Simulation summary

With rev-vdW-DF2, we obtain for CH3CH(CH3)NCHCNC(CH2)CH2(a) → CH3CH(CH2)NCHCNC(CH2)CH2(a) + H(a) on the Ni(111) facet (remark: this method missed its lab check) an activation energy (E_a) relative to the adsorbed reactant state of 0.79 eV.

With rev-vdW-DF2, we obtain for AlCl2(a) → AlCl(a) + Cl(a) on the Mo(111) facet (remark: this method puts whole depositions too far uphill) a reaction energy E_rxn, non-interacting separate adsorbates of -0.28 eV.

Calculations on TiO2 in its rutile form (monodomain I-4 phase in a (001) film, in-plane lattice taken 50% of the way from unstrained to that of WO2, ideal rutile axes a ≤ b, fixed cell at 0 K) with r2SCAN+rVV10 with PBEsol's Born charges and ε∞ (remark: this method missed its lab check; undoped rutile TiO2 comes out much too soft) yield an out-of-plane ε_r between E = −1 and +1 MV/cm of 187, an out-of-plane polarization change ΔP_⊥ under an applied field of 1 MV/cm of 16.47 μC/cm2 and a capacitive energy density at 1 MV/cm (E ⊥ film plane) of 8.40 J/cm³.

With harmonic transition-state theory on r2SCAN+rVV10//rev-vdW-DF2, we obtain for the reaction SiIOCH3* → CH3O* + SiI* on Si-terminated TaSi2(10-12) (remark: the same calculation in rev-vdW-DF2 missed its lab check on barriers; a pose with a barely broken bond is lower) a log10 of the forward rate coefficient in s⁻¹ at 200 °C of 12.6, a log10 of the forward rate coefficient in s⁻¹ at 300 °C of 12.6 and a log10 of the forward rate coefficient in s⁻¹ at 400 °C of 12.7.

Calculations on wz-Al0.75Sc0.25N with Zr and compensating vacancies on 6.25% and 2.08% of the cation lattice sites, respectively ((0001)-oriented film at +3% biaxial strain, single Al32Sc12Zr3N48 special quasirandom structure) with r2SCAN+rVV10 (remark: not checked against measurements) yield a unit-cell parameter a of 3.374 angstrom and a unit-cell edge c of 4.732 angstrom.

Calculations on the reaction SiF3N(CH3)2* → N(CH3)2* + SiF3* on Si-terminated CoSi2(111) with RPBE//rev-vdW-DF2 (remark: only an estimate, as no saddle converged; the reactant is unbound in this method, so this means little) yield an activation energy (E_a) relative to the adsorbed reactant state of 1.41 eV.

With LAK on r2SCAN geometries, we obtain for heavily doped InAs (F-43m) with 3.12% substitution of In by Be ([Be] = 5.6×10²⁰ cm⁻³) (neutral dopants in a periodic supercell, lattice constants fixed at the undoped r2SCAN+rVV10 values, without SOC) (remark: not checked against measurements) an impurity scattering potential for holes (rms matrix element times cell volume) at q = 0.52 Å⁻¹ and 0.24 eV from the valence band edge of 37 eV Å³.

Calculations on the Σ19 (116)[1-10] symmetric tilt grain boundary in bcc W with PBEsol + Landauer transport (remark: the same calculation in r2SCAN missed its lab check) yield a specific resistance of 1.19 fΩ m², an average electron reflection coefficient of 53.3 % and an area-normalised Landauer conductance, G/A of 0.4482 ×10¹⁵ S/m².

Calculations on the reaction TiF(NH2)(g) + e⁻ → TiF⁻(g) + NH2(g) with r2SCAN-D4//ωB97X-D3(BJ) (remark: not checked against measurements) yield a thermodynamic threshold (T = 0 K) of 3.22 eV.

Calculations on the etch step (*O)2Si(OH)2 + H2O(g) + H2O(g) → (*O)Si(OH)3 + *OH + H2O(g) (H2O breaking the Si-O back bond, with a second H2O as the proton's relay; once the site has reacted with 1 H2O) on amorphous SiO2 with a surface OH density of 4.1 nm⁻² (Si center with Si-O distances of 1.62, 1.63, 1.63 and 1.64 Å before reaction, 1.63 Å bond cleaved, 1.45 nm² simulation cell) with HSE06-D3(BJ)//r2SCAN+rVV10 (remark: one patch of a glass that a learned potential made; one site of one small amorphous model; the surface is metastable, as it has a lower form) yield a lowest unoccupied eigenvalue of the reacted slab, referenced to the vacuum level, with no gas-phase products present of -1.56 eV.

Calculations on W at an interstitial site (W_i) in CuAu-ordered Ga0.5Al0.5As (space group P-4m2) (ordered phase of the alloy) with DD-RSH-CAM (remark: a lower state may be missing; spin-orbit coupling matters here, and is left out; less sure for a partly filled d or f shell; this method missed its lab check) yield a (+2/+1) level relative to the valence band maximum of 0.55 eV, a (+2/+1) level's depth below the conduction band minimum of 1.49 eV, a (+1/0) level relative to the valence band maximum of 1.01 eV and a (+1/0) level's depth below the conduction band minimum of 1.02 eV.

Calculations on acid hydrolysis of the Si–N bond in the silicon nitride cluster model Si(NHSiH3)F2-NHSiH3 by H3O⁺ in aqueous solution (associative attack at 1 molar etchant, with 3 more water molecules included explicitly) with ωB97M-V/SMD//B3LYP-D4 (remark: this method missed its lab check) yield a complexation free energy at 25 °C (reactant complex minus separated reactants) of 37.3 kJ mol⁻¹, a relative Gibbs energy of TS1 (Si-O formation, 25 °C, separated reactants taken as zero) of 59.0 kJ mol⁻¹, a free energy of intermediate 1 (adduct) at 25 °C with respect to the separated reactants of 24.6 kJ mol⁻¹, a ΔG of the second intermediate vs. separated reactants (adduct, 25 °C) of 25.8 kJ mol⁻¹, a free energy of the third transition state (Si-N bond breaking) with respect to the isolated reactants at 25 °C of 32.4 kJ mol⁻¹ and a ΔG of the product complex vs. separated reactants (25 °C) of -42.2 kJ mol⁻¹.

Calculations on an O atom (bonded to 1 In and 2 Ga; 3.80 Å from the defect) at interstitial H (charge +1; as a hydroxyl; nearest metals Zn at 2.4 Å, Zn at 2.6 Å, In at 2.7 Å, In at 2.7 Å and In at 2.8 Å) in a-In–Ga–Zn–O with cation ratio In:Ga:Zn = 2:2:1 with r2SCAN (remark: not checked against measurements; a learned potential made the glass; without the cell's charged background, about 0.2 eV higher per unit of positive charge; with the core hole its sign may differ) yield a ΔE_B(O 1s, initial state) with respect to the pristine-film O average of -0.08 eV and an initial-state O 1s core-level shift (CLS) from the same atom's binding energy in the pristine structure of 0.34 eV.

Calculations on gaseous Al(N(CH3)2)2(hfac) (10 Pa in 100 Pa of N2, hfac: hexafluoroacetylacetonate) with unimolecular rate theory on CCSD(T)//PBE0-D3(BJ) (remark: the same calculation in ωB97M-V missed its lab check on main-group rates) yield a decadic logarithm of the maximum total rate coefficient for single-step unimolecular decomposition in s⁻¹ at 100 °C of -18.6, a decadic logarithm of the maximum total rate coefficient for single-step unimolecular decomposition in s⁻¹ at 200 °C of -11.8, a decadic logarithm of the maximum total rate coefficient for single-step unimolecular decomposition in s⁻¹ at 300 °C of -6.7, a decadic logarithm of the maximum total rate coefficient for single-step unimolecular decomposition in s⁻¹ at 400 °C of -2.9 and a lower-limit temperature for total one-step unimolecular decomposition at 0.01 s⁻¹ of 430 °C.

With r2SCAN-D4//ωB97X-D3(BJ), we obtain for the gas-phase dissociative electron attachment e⁻ + ReO3(OMe) → ReO2(OMe) + O⁻ (remark: not checked against measurements) a thermodynamic threshold (T = 0 K) of 4.85 eV.

Calculations on interstitial H near the interface of amorphous HfO2 on amorphous Al2O3 (2.3 Å into the amorphous HfO2 from interface 2, bonded to 1 O at charge +1, bonded to 2 Hf at charge -1, Fermi level at the VBM of amorphous HfO2, against H2 molecules) with HSE06 (remark: one site in one model; its depth differs with its charge; not checked against measurements) yield a defect formation energy in charge state -1 of 4.07 eV.